Simulation summary

1. SrScAgS3 (Cmcm): HSE06 (remark: without LO-TO splitting) highest Γ-point phonon frequency 316 1/cm
2. ordered In0.75Al0.25As (R3m), +2.4% uniaxial strain along [11-20]: PET-OMat-S+D3(BJ) (machine-learned potential) (remark: without LO-TO splitting) highest Γ-point phonon frequency 350 1/cm
3. TiNbZn2 (P4/mmm), +1% uniaxial strain along [100]: r2SCAN (remark: without LO-TO splitting) highest Γ-point phonon frequency 292 1/cm
4. Fe2CoPtNi2 (P4mm), -2.4% biaxial strain in the (110) plane, other dimensions held: r2SCAN (remark: without LO-TO splitting) highest Γ-point phonon frequency 315 1/cm
5. ordered Cd0.5Zn0.5Te (P3m1): PBEsol (remark: without LO-TO splitting) highest Γ-point phonon frequency 190 1/cm
6. stannite Cu2ZnSiTe4: BEEF-vdW (remark: without LO-TO splitting) highest Γ-point phonon frequency 331 1/cm
7. Bi2GeS (I-42d), on the lattice of Tl2GeS: PBEsol (remark: without LO-TO splitting) highest Γ-point phonon frequency 203 1/cm
8. Rb2In2PbSn (P4mm), +1.8% shear strain between [001] and [110]: MACE-MPA-0 (machine-learned potential) (remark: without LO-TO splitting) highest Γ-point phonon frequency 109 1/cm
9. YSF (Pnma): r2SCAN (remark: without LO-TO splitting) highest Γ-point phonon frequency 358 1/cm
10. ZrRuZn (P-62m): PET-OMat-S (machine-learned potential) (remark: without LO-TO splitting) highest Γ-point phonon frequency 218 1/cm
11. Hg4STe3 (P3m1): PET-MAD-S 1.6 (machine-learned potential) (remark: without LO-TO splitting) highest Γ-point phonon frequency 236 1/cm
12. MgZrIrMn (F-43m): PBEsol (remark: without LO-TO splitting) highest Γ-point phonon frequency 301 1/cm
13. CdSc3N (Pm-3m): MACE-MPA-0 (machine-learned potential) (remark: without LO-TO splitting) highest Γ-point phonon frequency 367 1/cm
14. Na3AuSe2 (R-3c): r2SCAN (remark: without LO-TO splitting) highest Γ-point phonon frequency 247 1/cm
15. MgNbGa2 (P4/mmm), on the lattice of MgZrGa2: r2SCAN (remark: without LO-TO splitting) highest Γ-point phonon frequency 281 1/cm
16. AgHgAlTe3 (Cm): HSE06 (remark: without LO-TO splitting) highest Γ-point phonon frequency 327 1/cm
17. D019 Ni3In: r2SCAN (remark: without LO-TO splitting) highest Γ-point phonon frequency 267 1/cm
18. RbY2TlS4 (P-6m2): r2SCAN (remark: without LO-TO splitting) highest Γ-point phonon frequency 312 1/cm
19. AgTlSe (Pnma): r2SCAN (remark: without LO-TO splitting) highest Γ-point phonon frequency 155 1/cm
20. Mn2SiSe4 (Cmmm): HSE06 (remark: without LO-TO splitting) highest Γ-point phonon frequency 393 1/cm
21. Sr3V2O8 (R-3m), +3% biaxial strain in the (10-10) plane: PBEsol (remark: without LO-TO splitting) highest Γ-point phonon frequency 865 1/cm
22. SnGeSi (P3m1), -2% biaxial strain in the (0001) plane: PBEsol (remark: without LO-TO splitting) highest Γ-point phonon frequency 450 1/cm
23. VTaGe4 (C2/m), at 20 GPa: PET-MAD-S 1.6 (machine-learned potential) (remark: without LO-TO splitting) highest Γ-point phonon frequency 320 1/cm
24. CdZn5O6 (P3m1): PBEsol (remark: without LO-TO splitting) highest Γ-point phonon frequency 562 1/cm